When Au3RbSi (R3) is calculated with hybrid DFT (HSE06), the calculated width of the largest electronic gap close to EF is 0.264 eV and the calculated HOMO-LUMO gap is 0.264 eV.

We ran DFT (r2SCAN) on ZnPdF6 (R-3) and found that its calculated width of the largest electronic gap close to EF is 2.157 eV and its calculated HOMO-LUMO gap is 2.157 eV.